r2SCAN run on Ti2VPd (P4/mmm) finished: rms electron velocity at the Fermi level = 2.44 10⁵ m/s, intraband plasma frequency for a-axis polarisation = 3.18 eV, ωp,b = 3.18 eV, c-axis plasma frequency = 2.35 eV
r2SCAN run on Hf₅TaC₆ (C2/m, #12) finished: unscreened plasma frequency ωp from the r²SCAN functional = 4.75 eV, r2SCAN resistivity of a square wire of width 8 nm at room temperature = 37.7 μΩ cm, phonon contribution to the resistivity at 77 K (Ziman formula, r2SCAN meta-GGA) = 1.36 μΩ cm, τ_Drude(300 K) = 15.4 fs, temperature coefficient of resistivity (TCR) due to electron-phonon scattering at room temperature, calculated with r2SCAN = 0.487 % per K, ratio of the largest to the smallest principal resistivity calculated with r2SCAN = 1.08
Boltzmann equation in the hybrid HSE06 run on Gd4O4Se3 (Amm2) (remark: without scattering by spins) finished: maximum-to-minimum directional phonon thermal conductivity ratio at room temperature from HSE06 = 2.92, smallest eigenvalue of the HSE06 κl tensor at room temperature = 2.09 W/mK, HSE06-BTE ⟨κl⟩ at room temperature = 4.46 W/mK
HSE06, on the structure from r²SCAN+U run on Pb2CoWO6 (C2/m) finished: electronic part of the relative permittivity (εel) = 6.00
HSEsol run on CdAsP (Pna2₁, #33) finished: formation enthalpy = -0.1 eV per atom
r²SCAN with the gap of HSE06, with independent particles run on Ca₃Ti₂O₇ (Cmc2₁, #36) finished: largest principal value of the long-wavelength refractive index n∞ = 2.12, single-oscillator energy E0 = 7.9 eV
r²SCAN+rVV10, with independent particles run on CoTa₃S₆ (P6₃22, #182) finished: film k at 365 nm = 1.44, n_film(365 nm) = 3.35
r²SCAN+rVV10 run on Hf2Sn (P63/mmc) finished: Ep,mid/Ep,max of the three principal plasma energies = 0.61, solar-weighted absorptance of a planar surface = 42 %, luminous transmittance in daylight (10 nm film) = 24 %, localized surface plasmon resonance quality factor −ε1/ε2 at 633 nm = 0.00, optical reflectance for 633 nm light = 54 %, difference in %R between polarizations (λ = 633 nm) = 7 points
r2SCAN run on CsIn₃O₅ (Pnma, #62) finished: CB to CB+1 separation ΔE at the CBM k-point = 1.17 eV, closest approach in energy of the top valence band to the next lower band around the VBM = 0.00 eV, smallest principal effective mass of holes = 7.18 m_0, largest principal effective mass of holes = 15.89 m_0, energy separation between the VBM and the opposite-spin valence band edge = 0.00 eV, vertical energy spacing from the valence band edge to the next band below = 0.04 eV
r2SCAN run on GeSi7 (P-43m) finished: volume = 20 Å^3/atom
r²SCAN+U run on Cu₃NiO(PO₄)₂ (P2₁/c, #14) finished: theoretical smallest valence-to-conduction band separation at the same k-point = 2.01 eV
r²SCAN+rVV10 run on La₃TeS₂ (P-3m1, #164) finished: volume = 28 Å^3/atom
HSE06 run on V₈O (P4₂/mnm, #136) finished: phonon mean free path at which the normalized cumulative κL reaches 0.5 (BTE with HSE06, T = 300 K) = 38.5 nm, proportion of heat-carrying phonon scattering due to 4-phonon interactions at room temperature (Peierls-Boltzmann equation, HSE06 hybrid functional) = 3.8 %
r²SCAN+rVV10 run on aluminum monotelluride (P6₃/mmc, #194) finished: lattice contribution to the thermal conductivity at room temperature, maximized over direction (Boltzmann equation, r2SCAN functional) = 24.28 W/mK
linear response in r²SCAN run on Ta₃Mo (Immm, #71) finished: electron-phonon coupling constant λ (r2SCAN) = 0.56
ensemble Monte Carlo (on r²SCAN's valleys corrected by HSE06) run on SrHg₂Se₂S (Cmc2₁, #36) (remark: with imaginary phonons left out, with the atoms held under strain) finished: percentage fall in electron velocity from its maximum on doubling the field = 33 %, maximum electron drift velocity = 0.96 10⁷ cm/s, applied field needed to bring electrons to 90% of their highest drift velocity = 46 kV/cm, electron mobility parallel to the electric field (Monte Carlo) = 200 cm² V⁻¹ s⁻¹, field strength at which the electron drift velocity vd peaks = 61 kV/cm, average electron energy at 100 kV/cm = 0.549 eV
PBEsol, with HSE06's band energies run on MgCd3S4 (P-43m) finished: acoustic-phonon resistivity share ρac/ρ for electrons (nearest 5%) = 5 %, electron momentum scattering time = 36 fs, best-axis electron mobility from a full-matrix-element calculation = 290 cm² V⁻¹ s⁻¹, thermopower magnitude at an electron density of 10¹⁸ cm⁻³ from the same model = 250 uV/K, conduction-band density-of-states mass from the HSE06 band structure = 0.21 m_0, acoustic-phonon contribution to the hole resistivity, to the nearest 5% = 15 %
r²SCAN+rVV10 run on Ca2HgCdS4 (I-42m) finished: density = 3.88 g/cm^3, energy relative to competing phases = 218 meV atom⁻¹, cohesive energy = 3.63 eV per atom
HSE06 run on columbite-type cadmium metatantalate finished: volume = 12 Å^3/atom
r2SCAN run on GeSiO₄ (I-4, #82) finished: volume = 15 Å^3/atom
r2SCAN run on gamma''-NbNi₃ finished: formation enthalpy = -0.3 eV per atom; vs observed: NbNi3 (δ): formation enthalpy = -130 kJ/mol
r²SCAN+rVV10 run on InAsSe (C2/m, #12) finished: bulk modulus B = 31 GPa
r2SCAN run on spinel ZnIn2O4 (Fd-3m), (100) surface (remark: may be polar) finished: surface energy per unit area = 1.5 J/m2
a learned potential, Reuss's bound at 300 K, on a structure that the potential relaxed and DFT didn't run on cobalt dititanate (Cmcm, #63) finished: KR (300 K, MLIP) = 184.5 GPa